Simulation summary

SevenNet-l3i5 (machine-learned potential) predicts that MnCoNi6 in P4/mmm, No. 123 has a formation energy from the elements of -0.03 eV/atom.
vdW-DF-cx gives CaSc2ZrO6 in R32, No. 155 (remark: doubtful: it includes the strain energy of another functional's geometry) a formation energy from the elements of -3.62 eV/atom.
MACE-MPA-0 (machine-learned potential) gives LiLaAg4Ge4 in P4mm a formation energy from the elements of -0.16 eV/atom.
SevenNet-l3i5 (machine-learned potential) predicts that NaAgO in F-43m, No. 216 has a formation energy from the elements of -0.53 eV/atom.
DFT-LDA gives HgPbF6 in P4/mmm, No. 123 a formation energy from the elements of -1.72 eV/atom.
DFT (PBE) gives B2NP in P3m1, No. 156 a formation energy from the elements of -0.25 eV/atom.
DFT (PBEsol) predicts that RbSbO2 in C2/c, No. 15 has a formation energy from the elements of -1.58 eV/atom.
MACE-MPA-0 (machine-learned potential) predicts that Al2TaNbO8 in Cm, No. 8 has a formation energy from the elements of -3.03 eV/atom.
DFT (PBE) predicts that TiCo2PdSi8 in P4/mmm has a formation energy from the elements of -0.36 eV/atom.
DFT (PBEsol) predicts that Sc4GaN5 in R-3m, No. 166 has a formation energy from the elements of -1.71 eV/atom.
DFT (PBEsol) predicts that TiCoSi in Pnma has a formation energy from the elements of -0.89 eV/atom.
DFT-LDA gives BeMnPCl in Cm, No. 8 (remark: doubtful: it includes the strain energy of another functional's geometry) a formation energy from the elements of -0.26 eV/atom.
PET-OMat-S (machine-learned potential) gives Zn2Mn2N in Cmmm, No. 65 (remark: doubtful: it relaxed to a cell whose proportions differ from the given one's by over 8%) a formation energy from the elements of 0.29 eV/atom.
r2SCAN meta-GGA predicts that C7Sn in P3m1, No. 156 has a formation energy from the elements of 0.94 eV/atom.
DFT-LDA predicts that ZrSi3O8 in R3m, No. 160 has a formation energy from the elements of -3.15 eV/atom.
rev-vdW-DF2 gives Mo2S3Se in Imm2, No. 44 a formation energy from the elements of -0.95 eV/atom.
DFT (PBEsol) predicts that SnSi5C3Ge3 in Cm has a formation energy from the elements of 0.23 eV/atom.
DFT (PBE) gives ScAlO3 in I4/mcm, No. 140 a formation energy from the elements of -3.08 eV/atom.
r2SCAN meta-GGA predicts that Pt2CdZn in P4/mmm has a formation energy from the elements of -0.52 eV/atom.
DFT (PBE) gives ThMn12-type DyTiFe11 in Imm2, No. 44 a formation energy from the elements of -0.08 eV/atom.
PBE+D3(BJ) gives LiCuCl2 in R-3m, No. 166 (remark: doubtful: it includes the strain energy of another functional's geometry) a formation energy from the elements of -1.11 eV/atom.
DFT (PBE) gives Ga2ScAlN4 in R3m, No. 160 (remark: doubtful: it includes the strain energy of another functional's geometry) a formation energy from the elements of -0.77 eV/atom.
DFT-LDA predicts that gahnite (Al2ZnO4) (remark: doubtful: it includes the strain energy of another functional's geometry) has a formation energy from the elements of -2.94 eV/atom. In experiments on it, the formation enthalpy is -2067 kJ/mol (cubic).
PBE+D3(BJ) predicts that Hf2TiSe6 in P-3m1, No. 164 has a formation energy from the elements of -1.25 eV/atom.
PET-OMAD-S (machine-learned potential) predicts that In3PAs2 in P3m1, No. 156 has a formation energy from the elements of -0.19 eV/atom.
r2SCAN meta-GGA gives Na2Au in I4/mcm, No. 140 a formation energy from the elements of -0.28 eV/atom.
vdW-DF predicts that SiIn in P63mc, No. 186 has a formation energy from the elements of 0.48 eV/atom.
r2SCAN meta-GGA gives InGa2Sb3 in Imm2, No. 44 a formation energy from the elements of -0.23 eV/atom.
DFT-LDA predicts that ZrTiSn2Te8 in P2/m, No. 10 has a formation energy from the elements of -0.43 eV/atom.
PBE+U predicts that SrCr4O8 in R-3m, No. 166 has a formation energy from the elements of -2.36 eV/atom.
DFT (PBEsol) gives Pd2IrNiGe2 in P-6m2, No. 187 a formation energy from the elements of -0.31 eV/atom.
revTPSS gives Ca5Bi3 in P63/mcm (remark: doubtful: it includes the strain energy of another functional's geometry) a formation energy from the elements of -0.92 eV/atom.